First-principles data

Zn$_2$Ti$_3$TaSi$_2$ [Fmm2] by GGA-PBEsol → avg. distance from Ta to its 12 NNs 2.750 Å